DFT results

With PBEsol, we obtain for InGaAlAsSb2 in C222 (remark: doubtful: the cell and its end members may not have kept one structure) a mixing energy relative to In2AlAsSb2 and Ga2AlAsSb2 in the F222 structure of 9.791 meV/atom.